Computed values

Within r²SCAN+rVV10 shifted to the HSE06 gap, C7H3NO6U (P2_12_12_1) is found to have an E_onset (direct absorption, α = 1/μm) of 4.75 eV, a computed absorption threshold measured from the band-gap energy of 0.06 eV, an E_onset (direct absorption, α = 10/μm) of 5.23 eV, a coefficient of direct absorption for 589 nm light of 0.00 per μm and an ideal PCE at 0.5 μm absorber thickness (direct transitions only) of 0.0 %.